| Crystal | System | Theory | Remark | Result |
|---|---|---|---|---|
| diamond cubic elemental silicon | nearest-neighbor Sn(Si)–N(i) pair, charge +1, Cs symmetry, local vibrational mode: the 2nd highest of 3 | r²SCAN | the structure may be metastable in r2SCAN | mode frequency (harmonic) 796 cm^-1; harmonic vibrational frequency (64-site supercell, single k-point) 810 cm^-1; harmonic wavenumber after ¹⁴N → ¹⁵N isotopic substitution at the defect N atom 777 cm^-1 |
| amorphous SiO2 with 4.1 OH per nm² | band of the Si-O stretch of OH bonded to Si (mixed with the Si-O stretch of O bonded to Hf and Si; motion of the slab's own bonds; 2 modes per cell) at the reacting site after the step O-H* + O-Hf(C5H5)(NMe2)2* → (O)2Hf(C5H5)(NMe2)* + HNMe2 (earlier: HfCp(NMe2)3 binds at O-H and loses NMe2 as HNMe2), 1.5 nm² cell | rev-vdW-DF2 | such values missed their lab check in r2SCAN+rVV10; one small patch, and a learned potential made the glass; the product may have lower forms | harmonic freq. (intensity-weighted avg.) 943 cm^-1 |